Computed values

Calculations on a surface Rh atom (bonded to 9 Rh, and to C of the adsorbate; level with the adsorbate-free surface's top heavy atom; one of 6 alike) beside the adsorbed product of the step AlMe2* → AlMe* + Me* (earlier: AlMe3 monomer dissociates at its bond to Me) on bare Rh(111) (coverage 1.01 per nm²) with r²SCAN+rVV10 (remark: the product may have lower forms) yield a shortest Rh-Rh bond distance of 2.65 Å, a longest Rh–Rh bond length of 2.71 Å and a d(Rh–C_ads) of 2.27 Å.